* NiGe (101)/LaOF (101) junction: r²SCAN+rVV10 minimum distance across the interface d_min 1.94 Å, interface dipole Δ 1.34 eV
* CuInSe₂ (103) on Cu₂CdGeSe₄ (103): r²SCAN+rVV10 with HSE06 band edges ΔE_v (film relative to the substrate) -0.0315 eV, ΔE_c (film relative to the substrate) -0.118 eV
* YHf₂Ga₉ in P4/mmm, no. 123: r2SCAN modulus of rigidity (G) 39 GPa, E-modulus 103 GPa
* Fm-3m LiCl(100) on F-43m GaP(110), fit 2: r²SCAN+rVV10 with HSE06 band edges ΔE_v (film relative to the substrate) -2.97 eV, ΔE_c (film relative to the substrate) 2.71 eV
* In (001) on a 4H SiC (112̄0) substrate: r²SCAN+rVV10 with HSE06 band edges (remark: this method failed a lab check: a barrier's change between two metals on one substrate) electron injection barrier 1.56 eV, hole injection barrier 1.58 eV
* InTaO₄ (010) on Ta₂O₅ (111): r²SCAN+rVV10 with HSE06 band edges ΔE_v (film relative to the substrate) -0.266 eV, ΔE_c (film relative to the substrate) 0.407 eV
* Pd₃Sn (100)/CaS (100) junction, fit 2: r²SCAN+rVV10 (remark: this method failed a lab check: work of separation) work of separation (WoS) 1.38 J m⁻²
* PtTeS/MoTe₂ bilayer: r²SCAN+rVV10 with HSE06 band edges (remark: unreliable, as it has next to no gap; this method failed a lab check: barrier for holes) ΔE_v (bottom layer relative to the top layer) 1.02 eV
* NaBr (100)/hexagonal CdSe (101̄0) junction: r²SCAN+rVV10 work of separation (WoS) 0.253 J m⁻², minimum distance across the interface d_min 2.80 Å, interface dipole Δ -0.785 eV
* In₂TeO₆ (indium tellurate) in P321, no. 150: r2SCAN E_f -1.58 eV per atom
* RbSmO₂ (101̄4) on La₂Zr₂O₇ (110): r²SCAN+rVV10 with HSE06 band edges (remark: 4f levels left out) ΔE_v (film relative to the substrate) 1.09 eV, ΔE_c (film relative to the substrate) 0.429 eV
* R-3m BaTiF6(11-20) on I-42d CuGaS2(101): r²SCAN+rVV10 work of separation (WoS) 0.222 J m⁻², minimum distance across the interface d_min 2.01 Å, interface dipole Δ -0.972 eV
* NaCl (100)/BaSiO₃ (001) junction: r²SCAN+rVV10 work of separation (WoS) 0.385 J m⁻², minimum distance across the interface d_min 2.30 Å, interface dipole Δ 0.483 eV
* ZnSe (110) on AlGa₃N₄ (010) [wurtzite (11-20)]: r²SCAN+rVV10 with HSE06 band edges ΔE_v (film relative to the substrate) 0.733 eV, ΔE_c (film relative to the substrate) -0.658 eV
* weberite-type calcium pyroantimonate: HSE06 theoretical band gap 3.78 eV; vs measured: band gap = 3.6 eV (powder)
* BeZnGa₄SnGeP₈ in P4̄2₁m, no. 113, (110) surface plane: r2SCAN (remark: may be polar) surface energy 1.07 J m⁻²
* hexagonal NbN (101̄0)/perovskite CaSnO₃ (010) junction: r²SCAN+rVV10 (remark: this method failed a lab check: work of separation) work of separation (WoS) 1.81 J m⁻²
* Cu₂SiS₃ (010) on InP (110): r²SCAN+rVV10 with HSE06 band edges ΔE_v (film relative to the substrate) 0.0319 eV, ΔE_c (film relative to the substrate) 1.16 eV
* Ti₂AlN (101̄0) on a GaSb (110) substrate: r²SCAN+rVV10 with HSE06 band edges (remark: this method failed a lab check: a barrier's change between two metals on one substrate) electron injection barrier 0.508 eV, hole injection barrier 0.106 eV
* WTeO6 in R-3: r²SCAN+rVV10 volume per atom 11.9 Å³/atom
* YGe (010)/CaBr₂ (010) junction: r²SCAN+rVV10 minimum distance across the interface d_min 2.82 Å, interface dipole Δ -0.210 eV
* single-layer BiOCl in contact with TaS₂: r²SCAN+rVV10 with HSE06 band edges (remark: this method failed a lab check: a barrier's change between two contacts, against spectra) electron injection barrier 1.38 eV, hole injection barrier 2.16 eV
* P63/mmc Hf(10-10) on P63/mmc PtSn(10-11), fit 3: r²SCAN+rVV10 work of separation (WoS) 3.97 J m⁻², minimum distance across the interface d_min 2.52 Å, CPD -0.870 eV
* HfSe2 on ZrSeS: r²SCAN+rVV10 interfacial binding energy (E_b) 13.6 meV Å⁻², interlayer distance d 3.37 Å, interface dipole Δ -0.0246 eV